Computed values

- the first transition state in the aqueous cleavage of the Sn-N bond of SnF3-NHSn(OH)3 (a cluster model of the oxidised surface of a nitride of Sn) by HF, 3 further explicit waters, etchant at 1 mol/L, a path on which the metal first binds the new group; at this point: Sn-F forms and 2 H transfers: B3LYP-D4/C-PCM interatomic distance r(Sn-N) for the bond to the departing group 2.158 Å, imaginary frequency (absolute value) 59 cm^-1, incipient Sn–F bond length 3.316 Å, attack angle relative to the bond to the leaving group 86 deg